Calculated properties

We ran PBEsol ΔSCF on r2SCAN+rVV10 geometries on a surface Co atom (bonded to 9 Co, and to Cl and Mo of the adsorbate; level with the adsorbate-free surface's top heavy atom; one of 4 alike) beside reacted MoCl5 (split into Cl4Mo (on Co) and Cl (on Co)) on bare Co(0001) slab (adsorbed at a surface density of 1.19 × 10¹⁴ per cm²) (remark: its lab check passed, but had no case like this; other products may be lower; about the mean of a spin-split line) and found that its Co 2p3/2 core-level shift with respect to the substrate line is -0.33 eV.